LDA run on Y2CdHg (P4/mmm) finished: density of states within about 0.4 eV of the Fermi level = 0.968 states/eV per atom, energy of mixing from YCd and YHg in the Pm-3m structure = 1.309 meV/atom
EAM (force field) run on Mo-Co-Ag-Cu compound MoCoAgCu (No. 216) finished: bulk modulus = 138 GPa